First-principles data

Q: What does r²SCAN give for Ti2RhIrAs2 in No. 6?
A: The calculated band gap E_g is 1.11 eV.

Q: What does HSE give for Ba2CaC6O6N6 in No. 148?
A: The calculated band gap E_g is 6.03 eV.

Task: estimate the HSE result for RbAlSe2 in No. 70.
Answer: calculated band gap E_g 3.58 eV

Q: What does r²SCAN give for V2WCo9 in No. 160?
A: The calculated band gap E_g is 0.00 eV.

Q: What does HSE give for thortveitite-type Sc2Ge2O7 in No. 12?
A: The calculated band gap E_g is 6.33 eV.

Q: What does r2SCAN+rVV10 give for Tl2CdSnS4 in No. 121?
A: The calculated band gap E_g is 1.18 eV.

Task: estimate the GW (G0W0@r2SCAN) result for CsSmS2 in R-3m (remark: 4f levels left out).
Answer: calculated band gap E_g 3.76 eV

Q: What does HSE give for C13H14BrNO2S2 in P-1?
A: The calculated band gap E_g is 3.01 eV.

Q: What does r²SCAN give for Mg2ZnIn3 in No. 8?
A: The calculated band gap E_g is 0.00 eV.

Task: estimate the HSE result for Co3B in No. 62.
Answer: calculated band gap E_g 0.00 eV
Measurements on it find a band gap of 0 eV (a metal, no gap).

Q: What does HSE give for Na2NiInF7 in No. 62?
A: The calculated band gap E_g is 5.39 eV.

Task: estimate the HSE result for C7H16AgN3O4 in No. 2.
Answer: calculated band gap E_g 5.24 eV

Task: estimate the HSE result for Ba6Sb2NSe in No. 14.
Answer: calculated band gap E_g 0.00 eV

Q: What does HSE give for Na3Pb2US6 in No. 12?
A: The calculated band gap E_g is 2.24 eV.

Q: What does HSE give for Cs4CuAuP2 in No. 12?
A: The calculated band gap E_g is 1.41 eV.

Q: What does r²SCAN give for AgBiPdS3 in No. 19?
A: The calculated band gap E_g is 0.86 eV.